Relaxed structures from a DFT study of Ir on Ta's site at the 1/2⟨111⟩ screw dislocation in Ta (Im-3m)

They can include metastable forms and reference structures, such as a clean host or a free molecule. Learned potentials proposed many of the starting structures, and made any amorphous part.

The defect in the dipole's cell (IrTa404), relaxed in PBEsol with the first 222 atoms held:
405
Lattice="20.1175 -20.9409 1.3583 20.1175 20.9409 -1.3583 0 0 8.5265" pbc="T T T"
Ta 20.804 17.443 -1.094
Ta 11.43 10.471 -0.601
Ta 15.443 8.143 -0.408
Ta 23.48 12.792 -0.355
Ta 19.458 5.823 -0.274
Ta 19.456 10.471 -0.34
Ta 19.46 15.12 -0.248
Ta 6.075 5.815 -0.018
Ta 15.485 -1.178 0.117
Ta 10.098 3.543 0.249
Ta 4.705 -1.177 0.336
Ta 10.095 8.146 0.263
Ta 11.452 -3.509 0.509
Ta 14.115 5.815 0.529
Ta 14.104 10.471 0.475
Ta 26.17 12.791 0.496
Ta 11.443 -8.153 0.598
Ta 18.118 8.146 0.607
Ta 22.138 10.472 0.596
Ta 18.118 12.797 0.62
Ta 8.746 1.156 0.714
Ta 4.737 3.485 0.741
Ta 22.138 15.115 0.682
Ta 18.129 3.491 0.756
Ta 7.401 -5.836 0.891
Ta 14.124 1.143 0.868
Ta 18.154 -1.172 1.024
Ta 8.749 5.826 1.104
Ta 18.168 -5.827 1.238
Ta 3.366 -3.504 1.169
Ta 7.351 -1.213 1.179
Ta 22.187 -12.796 1.279
Ta 18.167 -10.471 1.303
Ta 22.187 -8.145 1.292
Ta 14.141 -3.52 1.258
Ta 26.201 -10.47 1.424
Ta 14.135 -8.151 1.41
Ta 12.771 8.145 1.365
Ta 3.385 1.16 1.489
Ta 12.771 3.489 1.484
Ta 16.779 10.472 1.513
Ta 10.095 -5.832 1.634
Ta 10.096 -1.192 1.639
Ta 16.785 5.818 1.579
Ta 20.797 8.15 1.568
Ta 20.796 12.794 1.581
Ta 24.825 15.109 1.56
Ta 20.804 17.443 1.748
Ta 16.803 1.158 1.829
Ta 7.421 3.49 1.853
Ta 6.049 -3.521 2.023
Ta 20.845 -15.119 2.147
Ta 16.823 -3.507 2.117
Ta 12.84 -1.213 2.105
Ta 20.849 -10.471 2.239
Ta 20.847 -5.822 2.173
Ta 11.442 5.825 2.249
Ta 11.43 10.471 2.241
Ta 24.862 -12.799 2.291
Ta 16.826 -8.151 2.261
Ta 2.035 -1.172 2.281
Ta 12.789 -5.837 2.379
Ta 6.066 1.143 2.444
Ta 15.443 8.143 2.435
Ta 28.875 -10.47 2.5
Ta 19.456 10.471 2.502
Ta 23.48 12.792 2.488
Ta 11.444 1.152 2.59
Ta 15.453 3.483 2.594
Ta 19.458 5.823 2.568
Ta 19.46 15.12 2.594
Ta 8.746 -8.153 2.663
Ta 8.739 -3.509 2.764
Ta 6.075 5.815 2.825
Ta 19.502 -3.498 3.03
Ta 15.485 -1.178 2.959
Ta 23.519 -15.124 3.134
Ta 10.098 3.543 3.091
Ta 10.095 8.146 3.105
Ta 19.509 -12.793 3.16
Ta 23.526 -10.471 3.228
Ta 19.508 -8.149 3.173
Ta 15.482 -5.833 3.197
Ta 4.705 -1.177 3.178
Ta 14.104 10.471 3.317
Ta 26.17 12.791 3.339
Ta 27.534 -12.796 3.361
Ta 11.443 -8.153 3.44
Ta 11.452 -3.509 3.352
Ta 14.115 5.815 3.371
Ta 18.118 8.146 3.449
Ta 22.138 10.472 3.438
Ta 18.118 12.796 3.462
Ta 22.138 15.115 3.524
Ta 8.746 1.156 3.556
Ta 4.737 3.485 3.583
Ta 18.129 3.491 3.598
Ta 7.401 -5.836 3.733
Ta 14.124 1.143 3.71
Ta 22.175 -17.45 3.944
Ta 18.154 -1.172 3.866
Ta 8.749 5.826 3.946
Ta 3.366 -3.504 4.011
Ta 7.351 -1.213 4.021
Ta 22.187 -12.796 4.121
Ta 18.167 -10.471 4.145
Ta 22.187 -8.145 4.134
Ta 18.168 -5.827 4.08
Ta 14.141 -3.52 4.1
Ta 12.771 8.145 4.207
Ta 26.201 -10.47 4.266
Ta 14.135 -8.151 4.252
Ta 3.385 1.16 4.331
Ta 12.771 3.489 4.326
Ta 16.785 5.818 4.422
Ta 20.797 8.15 4.41
Ta 16.779 10.472 4.355
Ta 20.796 12.794 4.423
Ta 24.825 15.109 4.402
Ta 10.095 -5.832 4.476
Ta 10.096 -1.192 4.481
Ta 20.804 17.443 4.59
Ta 16.803 1.158 4.671
Ta 7.421 3.49 4.695
Ta 6.049 -3.521 4.865
Ta 12.84 -1.213 4.947
Ta 20.845 -15.119 4.989
Ta 20.846 -5.822 5.015
Ta 16.823 -3.507 4.959
Ta 24.862 -12.799 5.134
Ta 20.849 -10.471 5.081
Ta 16.826 -8.151 5.103
Ta 2.035 -1.172 5.123
Ta 11.441 5.825 5.091
Ta 11.43 10.471 5.083
Ta 12.789 -5.837 5.221
Ta 28.875 -10.47 5.342
Ta 6.066 1.143 5.286
Ta 15.443 8.143 5.277
Ta 19.456 10.471 5.344
Ta 23.48 12.792 5.33
Ta 11.444 1.152 5.432
Ta 15.453 3.483 5.436
Ta 19.458 5.823 5.41
Ta 19.46 15.12 5.436
Ta 8.746 -8.153 5.505
Ta 8.739 -3.509 5.606
Ta 6.075 5.815 5.667
Ta 15.485 -1.178 5.801
Ta 19.502 -3.498 5.872
Ta 10.098 3.543 5.934
Ta 10.094 8.146 5.947
Ta 23.519 -15.124 5.976
Ta 19.509 -12.793 6.002
Ta 19.508 -8.149 6.015
Ta 15.482 -5.833 6.039
Ta 4.705 -1.177 6.02
Ta 23.526 -10.471 6.07
Ta 27.534 -12.796 6.204
Ta 11.452 -3.509 6.194
Ta 14.115 5.815 6.213
Ta 14.104 10.471 6.159
Ta 26.17 12.791 6.181
Ta 11.443 -8.153 6.282
Ta 18.118 8.146 6.291
Ta 22.138 10.472 6.28
Ta 18.118 12.796 6.304
Ta 8.746 1.156 6.398
Ta 4.736 3.485 6.425
Ta 18.129 3.491 6.441
Ta 22.138 15.115 6.365
Ta 7.401 -5.836 6.575
Ta 14.124 1.143 6.553
Ta 18.154 -1.172 6.708
Ta 22.175 -17.45 6.786
Ta 8.749 5.826 6.788
Ta 18.168 -5.827 6.922
Ta 3.366 -3.504 6.854
Ta 14.141 -3.52 6.942
Ta 7.351 -1.213 6.863
Ta 22.187 -12.796 6.963
Ta 18.167 -10.471 6.987
Ta 22.187 -8.145 6.976
Ta 12.771 8.145 7.049
Ta 26.201 -10.47 7.108
Ta 14.135 -8.151 7.094
Ta 3.385 1.16 7.173
Ta 12.771 3.489 7.168
Ta 16.779 10.472 7.197
Ta 24.825 15.109 7.244
Ta 10.095 -5.832 7.318
Ta 10.096 -1.192 7.323
Ta 16.785 5.818 7.263
Ta 20.797 8.15 7.252
Ta 20.796 12.794 7.264
Ta 16.803 1.158 7.513
Ta 7.421 3.49 7.536
Ta 6.049 -3.521 7.707
Ta 20.845 -15.119 7.831
Ta 16.823 -3.507 7.802
Ta 12.839 -1.213 7.789
Ta 20.849 -10.471 7.924
Ta 16.826 -8.151 7.946
Ta 20.847 -5.822 7.858
Ta 11.442 5.825 7.933
Ta 24.862 -12.799 7.976
Ta 2.035 -1.172 7.965
Ta 12.789 -5.837 8.063
Ta 6.066 1.143 8.128
Ta 28.875 -10.47 8.185
Ta 8.746 -8.153 8.347
Ta 11.444 1.152 8.274
Ta 15.453 3.483 8.277
Ta 8.739 -3.509 8.448
Ta 19.502 -3.498 8.715
Ta 23.519 -15.124 8.819
Ta 19.508 -12.793 8.845
Ta 23.526 -10.471 8.913
Ta 19.508 -8.149 8.858
Ta 15.482 -5.833 8.882
Ta 27.534 -12.796 9.046
Ta 22.175 -17.45 9.629
Ta 27.518 10.468 -0.533
Ta 23.483 8.148 -0.364
Ta 15.442 12.801 -0.393
Ta 23.488 3.506 -0.22
Ta 19.477 1.165 -0.065
Ta 34.232 3.502 -0.116
Ta 19.476 19.778 -0.008
Ir 30.204 1.255 0.265
Ta 30.211 5.813 0.265
Ta 27.546 -3.477 0.404
Ta 36.914 -1.157 0.413
Ta 27.536 -8.14 0.534
Ta 26.176 8.146 0.484
Ta 26.19 3.501 0.632
Ta 32.892 1.216 0.726
Ta 22.142 5.826 0.66
Ta 31.555 -5.818 0.796
Ta 18.126 17.455 0.797
Ta 22.156 1.173 0.873
Ta 26.201 -1.133 1.016
Ta 32.899 5.825 1.014
Ta 22.179 -3.488 1.143
Ta 18.163 -15.116 1.218
Ta 35.56 -3.479 1.162
Ta 31.54 -1.126 1.183
Ta 28.863 8.147 1.3
Ta 14.13 -12.796 1.407
Ta 26.194 -5.809 1.366
Ta 28.888 3.487 1.362
Ta 12.77 12.798 1.38
Ta 24.83 5.829 1.538
Ta 24.826 10.469 1.478
Ta 10.094 -10.473 1.628
Ta 30.211 -8.141 1.636
Ta 35.592 1.181 1.563
Ta 16.786 15.126 1.608
Ta 30.216 -3.52 1.651
Ta 20.806 3.499 1.71
Ta 24.823 1.177 1.773
Ta 20.829 -19.777 1.908
Ta 34.229 -5.812 1.918
Ta 20.832 -1.164 1.963
Ta 31.571 3.519 2.012
Ta 16.816 -17.437 2.09
Ta 24.86 -3.479 2.144
Ta 28.85 -1.142 2.15
Ta 31.559 8.145 2.081
Ta 16.822 -12.795 2.255
Ta 24.864 -8.141 2.307
Ta 34.227 -1.134 2.297
Ta 27.523 5.821 2.35
Ta 27.517 10.47 2.31
Ta 12.787 -10.474 2.432
Ta 15.442 12.8 2.449
Ta 28.866 -5.816 2.491
Ta 38.267 1.173 2.462
Ta 23.482 8.15 2.477
Ta 27.438 1.21 2.642
Ta 23.486 3.507 2.621
Ta 34.251 3.514 2.723
Ta 19.478 1.164 2.776
Ta 19.477 19.776 2.834
Ta 32.883 -3.484 2.895
Ta 23.506 -1.157 2.911
Ta 19.5 -17.442 2.994
Ta 30.214 1.195 3.044
Ta 30.207 5.823 3.109
Ta 15.476 -15.113 3.184
Ta 23.522 -5.816 3.161
Ta 15.479 -10.473 3.263
Ta 27.537 -3.483 3.257
Ta 36.916 -1.155 3.251
Ta 26.174 8.147 3.327
Ta 27.536 -8.142 3.376
Ta 26.168 3.52 3.478
Ta 22.14 5.827 3.501
Ta 31.556 -5.818 3.636
Ta 32.95 1.213 3.56
Ta 18.128 17.452 3.64
Ta 22.149 1.174 3.718
Ta 26.187 -1.139 3.867
Ta 32.903 5.834 3.864
Ta 22.179 -3.489 3.984
Ta 35.567 -3.481 4.003
Ta 31.546 -1.134 4.023
Ta 18.165 -15.115 4.059
Ta 28.866 8.15 4.138
Ta 14.135 -12.792 4.249
Ta 26.194 -5.811 4.209
Ta 28.865 3.495 4.209
Ta 12.769 12.799 4.222
Ta 24.826 10.469 4.32
Ta 35.607 1.179 4.408
Ta 24.824 5.831 4.382
Ta 10.094 -10.474 4.47
Ta 30.211 -8.142 4.478
Ta 30.208 -3.534 4.492
Ta 16.785 15.126 4.45
Ta 24.815 1.18 4.62
Ta 20.801 3.501 4.553
Ta 20.828 -19.778 4.75
Ta 34.229 -5.812 4.761
Ta 20.828 -1.165 4.805
Ta 31.558 3.494 4.844
Ta 16.825 -17.435 4.932
Ta 31.558 8.15 4.925
Ta 24.855 -3.48 4.986
Ta 28.876 -1.129 4.993
Ta 16.824 -12.791 5.097
Ta 24.863 -8.142 5.149
Ta 34.236 -1.141 5.144
Ta 27.519 5.835 5.191
Ta 27.517 10.47 5.152
Ta 12.789 -10.471 5.274
Ta 28.866 -5.817 5.335
Ta 38.273 1.173 5.301
Ta 23.481 8.152 5.32
Ta 15.442 12.801 5.291
Ta 27.473 1.212 5.479
Ta 23.48 3.508 5.464
Ta 19.477 1.164 5.619
Ta 34.256 3.522 5.565
Ta 32.883 -3.485 5.731
Ta 19.473 19.777 5.677
Ta 19.503 -17.441 5.836
Ta 23.507 -1.154 5.755
Ta 30.215 5.823 5.948
Ta 15.481 -15.11 6.026
Ta 23.521 -5.816 6.003
Ta 30.207 1.195 6.005
Ta 15.48 -10.472 6.106
Ta 27.537 -3.483 6.093
Ta 36.918 -1.159 6.095
Ta 27.536 -8.143 6.218
Ta 26.172 8.149 6.169
Ta 26.171 3.512 6.32
Ta 22.14 5.828 6.344
Ta 32.985 1.211 6.396
Ta 31.555 -5.817 6.481
Ta 18.127 17.452 6.482
Ta 22.155 1.174 6.557
Ta 26.194 -1.135 6.714
Ta 32.9 5.82 6.704
Ta 22.181 -3.487 6.827
Ta 35.562 -3.48 6.846
Ta 18.165 -15.115 6.903
Ta 31.571 -1.147 6.866
Ta 28.85 3.517 7.041
Ta 28.864 8.145 6.982
Ta 14.132 -12.795 7.091
Ta 26.194 -5.812 7.053
Ta 12.769 12.801 7.064
Ta 24.828 5.828 7.224
Ta 24.826 10.469 7.162
Ta 10.094 -10.474 7.314
Ta 30.212 -8.142 7.32
Ta 30.201 -3.521 7.333
Ta 35.6 1.175 7.255
Ta 16.784 15.128 7.292
Ta 20.805 3.499 7.395
Ta 24.828 1.181 7.464
Ta 20.828 -19.778 7.593
Ta 34.228 -5.81 7.605
Ta 20.83 -1.163 7.647
Ta 31.532 3.485 7.692
Ta 16.819 -17.436 7.774
Ta 24.862 -3.478 7.827
Ta 28.879 -1.125 7.833
Ta 31.559 8.147 7.763
Ta 16.823 -12.793 7.94
Ta 24.864 -8.141 7.991
Ta 34.22 -1.134 7.996
Ta 27.523 5.825 8.041
Ta 12.789 -10.472 8.116
Ta 38.266 1.172 8.145
Ta 28.867 -5.817 8.176
Ta 27.525 1.213 8.313
Ta 32.874 -3.478 8.584
Ta 23.509 -1.156 8.593
Ta 19.499 -17.442 8.679
Ta 23.522 -5.814 8.846
Ta 15.475 -15.113 8.87
Ta 15.48 -10.472 8.947

The defect in the dipole's cell (IrTa404), relaxed in PBEsol with the first 222 atoms held:
405
Lattice="20.1175 -20.9409 1.3583 20.1175 20.9409 -1.3583 0 0 8.5265" pbc="T T T"
Ta 11.43 10.471 -0.601
Ta 15.443 8.143 -0.408
Ta 23.479 8.151 -0.363
Ta 23.48 12.792 -0.355
Ta 19.458 5.823 -0.274
Ta 19.456 10.471 -0.34
Ta 19.476 1.164 -0.065
Ta 6.075 5.815 -0.018
Ta 15.485 -1.178 0.117
Ta 10.098 3.543 0.249
Ta 4.705 -1.177 0.336
Ta 10.095 8.146 0.263
Ta 11.452 -3.509 0.509
Ta 14.115 5.815 0.529
Ta 14.104 10.471 0.475
Ta 26.17 12.791 0.496
Ta 11.443 -8.153 0.598
Ta 18.118 8.146 0.607
Ta 22.138 10.472 0.596
Ta 8.746 1.156 0.714
Ta 4.737 3.485 0.741
Ta 22.137 5.828 0.661
Ta 22.138 15.115 0.682
Ta 18.129 3.491 0.756
Ta 7.401 -5.836 0.891
Ta 14.124 1.143 0.868
Ta 18.154 -1.172 1.024
Ta 22.176 -3.49 1.143
Ta 8.749 5.826 1.104
Ta 18.168 -5.827 1.238
Ta 3.366 -3.504 1.169
Ta 7.351 -1.213 1.179
Ta 22.187 -12.796 1.279
Ta 22.187 -8.145 1.292
Ta 14.141 -3.52 1.258
Ta 26.201 -10.47 1.424
Ta 14.135 -8.151 1.41
Ta 12.771 8.145 1.365
Ta 12.771 3.489 1.484
Ta 16.779 10.472 1.513
Ta 24.824 10.471 1.48
Ta 10.095 -5.832 1.634
Ta 10.096 -1.192 1.639
Ta 16.785 5.818 1.579
Ta 20.797 8.15 1.568
Ta 20.796 12.794 1.581
Ta 24.825 15.109 1.56
Ta 20.803 3.499 1.711
Ta 16.803 1.158 1.829
Ta 7.421 3.49 1.853
Ta 6.049 -3.521 2.023
Ta 20.829 -1.164 1.964
Ta 16.823 -3.507 2.117
Ta 12.84 -1.213 2.105
Ta 20.849 -10.471 2.239
Ta 20.847 -5.822 2.173
Ta 11.442 5.825 2.249
Ta 11.43 10.471 2.241
Ta 24.862 -12.799 2.291
Ta 16.826 -8.151 2.261
Ta 24.862 -8.143 2.306
Ta 12.789 -5.837 2.379
Ta 6.066 1.143 2.444
Ta 15.443 8.143 2.435
Ta 28.875 -10.47 2.5
Ta 23.479 8.151 2.48
Ta 19.456 10.471 2.502
Ta 23.48 12.792 2.488
Ta 11.444 1.152 2.59
Ta 15.453 3.483 2.594
Ta 19.458 5.823 2.568
Ta 8.746 -8.153 2.663
Ta 8.739 -3.509 2.764
Ta 19.476 1.164 2.777
Ta 6.075 5.815 2.825
Ta 19.502 -3.498 3.03
Ta 15.485 -1.178 2.959
Ta 23.519 -15.124 3.134
Ta 10.098 3.543 3.091
Ta 10.095 8.146 3.105
Ta 23.526 -10.471 3.228
Ta 19.508 -8.149 3.173
Ta 15.482 -5.833 3.197
Ta 23.52 -5.817 3.162
Ta 4.705 -1.177 3.178
Ta 14.104 10.471 3.317
Ta 26.17 12.791 3.339
Ta 27.534 -12.796 3.361
Ta 11.443 -8.153 3.44
Ta 11.452 -3.509 3.352
Ta 14.115 5.815 3.371
Ta 18.118 8.146 3.449
Ta 22.138 10.472 3.438
Ta 22.137 5.828 3.503
Ta 22.138 15.115 3.524
Ta 8.746 1.156 3.556
Ta 4.737 3.485 3.583
Ta 18.129 3.491 3.598
Ta 7.401 -5.836 3.733
Ta 14.124 1.143 3.71
Ta 18.154 -1.172 3.866
Ta 8.749 5.826 3.946
Ta 3.366 -3.504 4.011
Ta 22.176 -3.49 3.985
Ta 7.351 -1.213 4.021
Ta 22.187 -12.796 4.121
Ta 22.187 -8.145 4.134
Ta 18.168 -5.827 4.08
Ta 14.141 -3.52 4.1
Ta 12.771 8.145 4.207
Ta 26.201 -10.47 4.266
Ta 14.135 -8.151 4.252
Ta 12.771 3.489 4.326
Ta 24.824 10.471 4.322
Ta 16.785 5.818 4.422
Ta 20.797 8.15 4.41
Ta 16.779 10.472 4.355
Ta 20.796 12.794 4.423
Ta 24.825 15.109 4.402
Ta 10.095 -5.832 4.476
Ta 10.096 -1.192 4.481
Ta 20.803 3.499 4.553
Ta 16.803 1.158 4.671
Ta 7.421 3.49 4.695
Ta 20.829 -1.164 4.806
Ta 6.049 -3.521 4.865
Ta 12.84 -1.213 4.947
Ta 20.846 -5.822 5.015
Ta 16.823 -3.507 4.959
Ta 24.862 -12.799 5.134
Ta 20.849 -10.471 5.081
Ta 16.826 -8.151 5.103
Ta 24.862 -8.143 5.149
Ta 11.441 5.825 5.091
Ta 11.43 10.471 5.083
Ta 12.789 -5.837 5.221
Ta 28.875 -10.47 5.342
Ta 6.066 1.143 5.286
Ta 15.443 8.143 5.277
Ta 23.479 8.151 5.322
Ta 19.456 10.471 5.344
Ta 23.48 12.792 5.33
Ta 11.444 1.152 5.432
Ta 15.453 3.483 5.436
Ta 19.458 5.823 5.41
Ta 8.746 -8.153 5.505
Ta 8.739 -3.509 5.606
Ta 19.476 1.164 5.619
Ta 6.075 5.815 5.667
Ta 15.485 -1.178 5.801
Ta 19.502 -3.498 5.872
Ta 10.098 3.543 5.934
Ta 10.094 8.146 5.947
Ta 23.519 -15.124 5.976
Ta 19.508 -8.149 6.015
Ta 15.482 -5.833 6.039
Ta 23.52 -5.817 6.004
Ta 4.705 -1.177 6.02
Ta 23.526 -10.471 6.07
Ta 27.534 -12.796 6.204
Ta 11.452 -3.509 6.194
Ta 14.115 5.815 6.213
Ta 14.104 10.471 6.159
Ta 26.17 12.791 6.181
Ta 11.443 -8.153 6.282
Ta 22.137 5.828 6.345
Ta 18.118 8.146 6.291
Ta 22.138 10.472 6.28
Ta 8.746 1.156 6.398
Ta 4.736 3.485 6.425
Ta 18.129 3.491 6.441
Ta 22.138 15.115 6.365
Ta 7.401 -5.836 6.575
Ta 14.124 1.143 6.553
Ta 18.154 -1.172 6.708
Ta 22.176 -3.49 6.827
Ta 8.749 5.826 6.788
Ta 18.168 -5.827 6.922
Ta 3.366 -3.504 6.854
Ta 14.141 -3.52 6.942
Ta 7.351 -1.213 6.863
Ta 22.187 -12.796 6.963
Ta 22.187 -8.145 6.976
Ta 12.771 8.145 7.049
Ta 26.201 -10.47 7.108
Ta 14.135 -8.151 7.094
Ta 12.771 3.489 7.168
Ta 16.779 10.472 7.197
Ta 24.824 10.471 7.163
Ta 24.825 15.109 7.244
Ta 10.095 -5.832 7.318
Ta 10.096 -1.192 7.323
Ta 16.785 5.818 7.263
Ta 20.797 8.15 7.252
Ta 20.796 12.794 7.264
Ta 20.803 3.499 7.395
Ta 16.803 1.158 7.513
Ta 7.421 3.49 7.536
Ta 20.829 -1.164 7.649
Ta 6.049 -3.521 7.707
Ta 16.823 -3.507 7.802
Ta 12.839 -1.213 7.789
Ta 20.849 -10.471 7.924
Ta 16.826 -8.151 7.946
Ta 20.847 -5.822 7.858
Ta 11.442 5.825 7.933
Ta 24.862 -12.799 7.976
Ta 24.862 -8.143 7.991
Ta 12.789 -5.837 8.063
Ta 6.066 1.143 8.128
Ta 28.875 -10.47 8.185
Ta 8.746 -8.153 8.347
Ta 11.444 1.152 8.274
Ta 15.453 3.483 8.277
Ta 8.739 -3.509 8.448
Ta 19.502 -3.498 8.715
Ta 23.519 -15.124 8.819
Ta 23.52 -5.817 8.846
Ta 23.526 -10.471 8.913
Ta 19.508 -8.149 8.858
Ta 15.482 -5.833 8.882
Ta 27.534 -12.796 9.046
Ta 20.801 17.445 -1.094
Ta 27.517 10.47 -0.533
Ta 15.442 12.803 -0.391
Ta 23.487 3.506 -0.219
Ta 19.458 15.123 -0.246
Ta 34.245 3.509 -0.116
Ta 19.476 19.778 -0.007
Ta 30.294 1.213 0.243
Ta 30.219 5.821 0.253
Ta 27.547 -3.48 0.417
Ta 36.907 -1.149 0.413
Ta 27.536 -8.141 0.535
Ta 26.173 8.148 0.487
Ta 26.176 3.516 0.637
Ta 18.117 12.798 0.621
Ir 33.016 1.249 0.719
Ta 31.558 -5.813 0.798
Ta 18.122 17.456 0.802
Ta 22.155 1.172 0.874
Ta 26.196 -1.137 1.028
Ta 32.906 5.82 1.006
Ta 18.161 -15.116 1.217
Ta 35.563 -3.47 1.171
Ta 31.621 -1.09 1.204
Ta 18.167 -10.473 1.304
Ta 28.867 8.15 1.294
Ta 14.134 -12.791 1.4
Ta 26.196 -5.81 1.37
Ta 28.878 3.501 1.377
Ta 12.771 12.8 1.38
Ta 3.384 1.16 1.488
Ta 24.827 5.832 1.541
Ta 10.096 -10.473 1.626
Ta 30.213 -8.141 1.637
Ta 30.229 -3.514 1.646
Ta 35.582 1.175 1.555
Ta 16.785 15.126 1.612
Ta 20.8 17.445 1.747
Ta 24.823 1.178 1.779
Ta 20.826 -19.778 1.906
Ta 34.23 -5.807 1.922
Ta 31.59 3.485 1.955
Ta 16.808 -17.444 2.088
Ta 20.841 -15.122 2.147
Ta 24.859 -3.48 2.146
Ta 28.888 -1.138 2.144
Ta 31.559 8.148 2.074
Ta 16.822 -12.794 2.256
Ta 2.034 -1.171 2.281
Ta 34.252 -1.14 2.321
Ta 27.517 10.47 2.31
Ta 12.79 -10.474 2.43
Ta 27.523 5.833 2.355
Ta 28.871 -5.813 2.491
Ta 38.266 1.172 2.461
Ta 15.442 12.8 2.451
Ta 27.455 1.213 2.639
Ta 23.483 3.508 2.622
Ta 19.459 15.121 2.597
Ta 34.266 3.523 2.727
Ta 19.473 19.778 2.834
Ta 32.888 -3.472 2.896
Ta 23.504 -1.159 2.911
Ta 19.497 -17.445 2.994
Ta 30.176 1.195 3.108
Ta 30.215 5.823 3.094
Ta 15.476 -15.117 3.175
Ta 19.507 -12.796 3.161
Ta 15.48 -10.473 3.261
Ta 27.542 -3.483 3.254
Ta 36.907 -1.15 3.253
Ta 26.171 8.15 3.328
Ta 27.536 -8.141 3.376
Ta 32.928 1.202 3.512
Ta 26.166 3.521 3.482
Ta 18.117 12.798 3.464
Ta 31.557 -5.822 3.637
Ta 18.125 17.455 3.646
Ta 22.153 1.172 3.717
Ta 32.903 5.821 3.844
Ta 22.173 -17.45 3.944
Ta 26.181 -1.145 3.871
Ta 35.569 -3.486 4.019
Ta 31.556 -1.144 4.038
Ta 18.161 -15.12 4.06
Ta 18.166 -10.473 4.146
Ta 28.866 8.151 4.137
Ta 14.133 -12.798 4.244
Ta 26.192 -5.815 4.211
Ta 28.854 3.515 4.227
Ta 12.771 12.797 4.223
Ta 3.384 1.16 4.33
Ta 35.575 1.177 4.397
Ta 24.824 5.833 4.383
Ta 10.094 -10.471 4.468
Ta 30.211 -8.146 4.478
Ta 30.209 -3.542 4.49
Ta 16.785 15.129 4.454
Ta 24.821 1.178 4.624
Ta 20.799 17.444 4.59
Ta 20.826 -19.778 4.75
Ta 34.228 -5.814 4.762
Ta 31.567 3.491 4.81
Ta 16.812 -17.446 4.93
Ta 31.561 8.148 4.913
Ta 20.842 -15.122 4.989
Ta 24.853 -3.483 4.989
Ta 28.857 -1.155 4.994
Ta 16.824 -12.793 5.099
Ta 2.034 -1.172 5.124
Ta 34.226 -1.133 5.149
Ta 27.516 5.835 5.2
Ta 27.517 10.47 5.151
Ta 12.788 -10.475 5.271
Ta 28.864 -5.824 5.333
Ta 38.269 1.171 5.303
Ta 15.442 12.801 5.294
Ta 19.459 15.121 5.439
Ta 27.467 1.214 5.478
Ta 23.481 3.508 5.466
Ta 34.243 3.5 5.569
Ta 32.889 -3.492 5.735
Ta 19.469 19.781 5.676
Ta 19.497 -17.445 5.836
Ta 23.503 -1.157 5.755
Ta 30.215 1.184 5.936
Ta 30.209 5.833 5.932
Ta 15.479 -15.109 6.022
Ta 19.508 -12.794 6.003
Ta 15.48 -10.471 6.103
Ta 27.532 -3.487 6.099
Ta 36.906 -1.152 6.1
Ta 27.535 -8.143 6.218
Ta 26.171 8.151 6.171
Ta 26.167 3.519 6.325
Ta 18.117 12.798 6.305
Ta 31.557 -5.825 6.479
Ta 32.929 1.196 6.452
Ta 18.125 17.455 6.485
Ta 22.155 1.172 6.559
Ta 26.19 -1.139 6.716
Ta 32.904 5.821 6.692
Ta 22.174 -17.45 6.786
Ta 18.163 -15.116 6.901
Ta 35.563 -3.474 6.856
Ta 31.545 -1.186 6.865
Ta 18.167 -10.473 6.988
Ta 28.863 8.154 6.98
Ta 14.133 -12.793 7.085
Ta 26.191 -5.812 7.054
Ta 28.87 3.504 7.066
Ta 12.771 12.801 7.066
Ta 3.383 1.159 7.173
Ta 35.605 1.186 7.239
Ta 24.826 5.831 7.226
Ta 10.094 -10.471 7.31
Ta 30.212 -8.145 7.321
Ta 30.203 -3.552 7.329
Ta 16.784 15.131 7.297
Ta 24.834 1.179 7.466
Ta 20.827 -19.777 7.59
Ta 34.229 -5.807 7.607
Ta 31.573 3.518 7.638
Ta 16.808 -17.439 7.772
Ta 20.842 -15.121 7.832
Ta 24.858 -3.479 7.832
Ta 28.887 -1.136 7.843
Ta 31.559 8.145 7.757
Ta 16.822 -12.794 7.938
Ta 2.033 -1.171 7.966
Ta 34.232 -1.109 8.004
Ta 27.523 5.833 8.041
Ta 12.788 -10.475 8.114
Ta 38.261 1.172 8.15
Ta 28.864 -5.823 8.178
Ta 27.501 1.217 8.322
Ta 32.889 -3.464 8.584
Ta 23.509 -1.156 8.595
Ta 19.493 -17.444 8.678
Ta 19.507 -12.795 8.845
Ta 15.477 -15.112 8.864
Ta 15.481 -10.472 8.946
Ta 22.172 -17.45 9.628
